Crystal  Case  Functional  Bond length averaged over the stretching bonds [Å]
SiO2(101) (α-cristobalite, 4.9 single silanols/nm²)  band of the O-H stretch of weakly hydrogen-bonded OH bonded to Si (3 modes per cell) at the reacting site before the step O-HfBr3* + H2O → O-HfBr2(OH)* + HBr (earlier: HfBr4 binds at O-H and loses Br as HBr), cell covering 1.6 square nanometres  rev-vdW-DF2  0.975